Computed values

Calculations on B on Si's site next to P on Si's site in beta-Si3N4 (P63/m) (charge +1, spin 1/2, about C1 symmetry, nucleus: B with 4 N at 1.56 to 1.71 Å, part of the defect, 1.71 Å from the atom with the most spin) with DD-PBE0 on HSE06 geometries yield an a<sub>iso</sub>(¹¹B) of -14.7 MHz, a dipolar hyperfine coupling T of ¹¹B (A∥ = a<sub>iso</sub> + 2T) of 1.77 MHz and a net spin within the atom's Voronoi cell of -0.011 electrons.
With rev-vdW-DF2, we obtain for Sc(C2H5)Cp2 adsorbed on Al/Sc-terminated Al3Sc(111) (remark: some starts fell apart, so it may be short-lived) a q<sub>ads</sub> (Bader) of -0.46 e, a ΔΦ (after minus before adsorption) at one adsorbate per 2.03 nm² of -0.63 eV and a harmonic ν<sub>max</sub> of the adsorbate of 3153 cm⁻¹.
Calculations on an In atom (neighbours O at 2.10, 2.14, 2.17, 2.25, 2.25 and 2.33 Å; nearest metal Ga at 3.07 Å; 4.38 Å from the defect) at an O vacancy (charge +1; the missing O was bonded to 3 In and 1 Zn; nearest metals In at 1.4 Å, In at 2.5 Å, In at 2.6 Å, Zn at 2.6 Å and Zn at 3.6 Å) in amorphous In-Ga-Zn-O (In:Ga:Zn = 2:1:1) with LAK on r2SCAN geometries (remark: not checked against measurements; a learned potential made the glass; it may ionize in a larger cell; the isotropic part lacks core polarization; this form is never the stable one in HSE06) yield an isotropic ¹¹⁵In HFCC of 166 MHz, a smallest-magnitude eigenvalue of the In-115 hyperfine matrix of 163 MHz, a ¹¹⁵In hyperfine coupling tensor principal component (intermediate in magnitude) of 163 MHz and a largest-magnitude principal value of the ¹¹⁵In hyperfine tensor of 171 MHz.
Calculations on a surface O atom (bonded to H and Si, and to Hf of the adsorbate; level with the adsorbate-free surface's top heavy atom) beside the adsorbed product of the step O-Hf(C5H5)(NMe2)2* → O-Hf(C5H5)(NMeCH2)* + HNMe2 (earlier: HfCp(NMe2)3 binds at O-H and loses NMe2 as HNMe2) on hydroxylated α-cristobalite SiO<sub>2</sub>(101) (single silanols, 4.9 OH/nm²) (0.61 nm⁻² coverage) with r2SCAN on r2SCAN+rVV10 geometries (remark: the product may have lower forms) yield a ground-state Bader charge of O of -1.47 e and a net Bader charge of the core-ionized oxygen atom, core-hole charge included of -1.05 e.
With rev-vdW-DF2//r2SCAN+rVV10, we obtain for the reaction Hf* + 4 F* + 2 Hdmae(g) → Hf vacancy + HfF2(dmae)2(g) + 2 HF(g) (dmae = 2-dimethylaminoethoxide) at a top Hf atom (originally bonded to already come out onto the surface, 6.3 Å from its site, and has 6 F) on fluorinated (-111) surface of monoclinic HfO<sub>2</sub> with 18.3 F atoms per nm² (rebuilt surface structure, A<sub>cell</sub> = 1.31 nm²) (remark: r2SCAN+rVV10 missed its lab check on which materials etch; the last uptake includes an O atom's return to its site; the surface has many rebuilt forms, and lower ones may exist; the surface is metastable, as it has a lower form) an overall reaction energy per removed atom of 2.04 eV.
Calculations on the second transition state in the aqueous cleavage of the Si-O bond of Si(CH3)2(CH2OC(O)(C(CH3)(=CH2)))-OCH2CH3 by OH⁻ (3 further explicit waters, etchant at 1 mol/L, associative path; at this point: Si-O breaks) with B3LYP-D4/C-PCM yield an interatomic distance r(Si-O) for the bond to the departing group of 2.506 Å and a magnitude of the imaginary frequency ν‡ of 70 cm⁻¹.
Calculations on the reaction Al(C2H5)2(Cp)* → Al(C2H5)(Cp)* + C2H5* on Al/Co-terminated CoAl(110) with rev-vdW-DF2 (remark: the program warned about an electronic state) yield a d<sub>TS</sub>(Al-C), breaking bond of 2.46 Å, a ν<sub>imag</sub> of the transition state (magnitude, slab frozen) of 88 cm⁻¹, a net Bader charge of the adsorbate at the transition state of -0.66 e and a ZPE(TS) − ZPE(reactant state) of -0.03 eV.
Calculations on the aqueous cleavage of the Zn-O bond of Zn(OH)(H2O)2-OZn(OH)(H2O)2 (a cluster model of an oxide of In, Ga, Zn or Sn, such as IGZO or ITO) by water (hydrolytic cleavage in neat water with 3 additional explicit waters) with r2SCAN-D4/SMD//B3LYP-D4 (remark: this method missed its lab check; the change with temperature is unreliable; the metal has fewer neighbors than in many solids, so may react far more easily than its film; the metal may hold too few waters; ωB97M-V's barriers on metals are below measured ones; forms with a further bridge, which can be much lower, were left out) yield a log10(k<sub>Eyring</sub>/s⁻¹) per bond at 80 °C in pure water of 7.5 and a log10(k<sub>Eyring</sub>/s⁻¹) per bond at 160 °C in pure water of 8.1.
With rev-vdW-DF2, we obtain for CH3NH adsorbed on Ir(111) a closest N(ads)–Ir(surf) contact of 2.11 Å, an adsorbate C–H bond length of 1.10 Å, an adsorbate C–N bond length of 1.47 Å and an adsorbate N–H bond length of 1.03 Å.
With PBEsol on HSE06 geometries, we obtain for Ir on a lattice site in Si (charge 0, spin 1/2, about C3v symmetry, nucleus: Si with 1 Ir at 2.34 Å and 3 Si at 2.35 Å, 2.34 Å from the atom with the most spin) (remark: the isotropic part lacks core polarization) an isotropic hyperfine interaction with the ²⁹Si nucleus of -24.3 MHz and an anisotropic part b of the silicon-29 hyperfine interaction (where A∥ = a + 2b) of -16.9 MHz.
Calculations on cleavage of chlorine from surface-bound Si<sub>2</sub>Cl<sub>6</sub>, with SiCl<sub>2</sub>SiCl<sub>3</sub> and Cl both staying adsorbed, on TaSi<sub>2</sub>(10-12) terminated by silicon with optB88-vdW//rev-vdW-DF2 (remark: the same calculation in rev-vdW-DF2 missed its lab check) yield a barrier height from the adsorbed reactant to the transition state of 0.36 eV and an apparent activation energy relative to the gas-phase reactant of -0.31 eV.
With transition-state theory on r2SCAN+rVV10, we obtain for the reaction O-[C6H11]* + MoCl5 → O-MoCl4* + [C6H11]Cl at a full inhibitor layer of 3-hexyne (bound by hexyne + H* → C6H11*; 2.7 per nm²) on a-MoO<sub>3</sub> surface (4.1 OH nm⁻²) representing the native oxide of molybdenum (at a gas pressure of 10 Pa, in a 1.46 nm² simulation cell) (remark: not checked against measurements; a structure isn't fully relaxed; from a constrained structure, not a true saddle; one patch of a glass that a learned potential made; with estimated vibrations) a log10 of the pre-exponential factor for the reaction from the adsorbed state in s⁻¹ at 400 °C of 13.2 and a log10 of the rate constant from the adsorbed state in s⁻¹ at 400 °C of -7.4.
With PBE0-D3(BJ)/SMD//B3LYP-D4, we obtain for the aqueous cleavage of the In-O bond of In(OH)2(H2O)-OSn(OH)3 (a cluster model of an oxide of In, Ga, Zn or Sn, such as IGZO or ITO) by OH⁻ (3 further explicit waters, etchant at 1 mol/L, hydrolysis) (remark: this method missed its lab check; the metal has fewer neighbors than in many solids, so may react far more easily than its film; the metal may hold too few waters; ωB97M-V's barriers on metals are below measured ones; forms with a further bridge, which can be much lower, were left out) a ΔG‡(25 °C, largest rise from reactants or any earlier minimum) of 36.0 kJ/mol and a log10 k (Eyring, per bond, k in s⁻¹, 25 °C, 1 M etchant) of 6.5.
Calculations on low-density amorphous InGaZnO<sub>4</sub> (mass density 5.53 g/cm³) containing an O_i defect (at a site where it rests at charge 0 as a peroxide ion, with O bonded to Ga at 1.86 Å, and O bonded to Zn at 2.12 Å, Zn at 2.14 Å, In at 2.22 Å) with DD-PBE0 (remark: a learned potential made the glass; not checked against measurements, and a related check on crystals missed; a single hole may be bound too weakly; one site in one model) yield an effective correlation energy U_eff of -1.45 eV.
With r2SCAN+rVV10, we obtain for polar orthorhombic (Pca21) Hf0.5Zr0.5O2 with Sr on 3.12% of the cation sites and compensating vacancies on 1.56% of the O sites ((111) film at -3% biaxial strain, one quasi-random Zr16Hf15SrO63 cell, single domain, axis 1 the long one and 3 along the polarization as counted from fluorite) (remark: not checked against measurements) an e33 piezoelectric coefficient of -2.61 C/m2, an e31 piezoelectric coefficient of -1.16 C/m2, an e32 piezoelectric coefficient of -2.24 C/m2, an e15 piezoelectric coefficient of -0.12 C/m2 and an e24 piezoelectric coefficient of 0.70 C/m2.
With PBEsol + Boltzmann transport, we obtain for CsCl-type NiAl(110) with one Ni adatom per surface cell (93 Å² surface supercell) (remark: the same calculation in r2SCAN missed its lab check on pure metals) a non-specularity 1 − p of electron scattering (0 if specular) of 0.353, a surface-scattering contribution to the resistivity–thickness product per surface, thick-film limit, averaged over current directions of 4.86 μΩ cm nm, a resistivity size-effect coefficient per surface, Δρ × t, thick-film limit, transport along [001] of 4.08 μΩ cm nm, a resistivity size-effect coefficient per surface, Δρ × t, thick-film limit, transport along [1-10] of 5.63 μΩ cm nm, a σ<sub>d</sub> (diffuse scattering, per defect) of 14.9 Å² and a rise in ρd above the clean-surface value, normalised to one defect per nm² of 2.05 μΩ cm nm.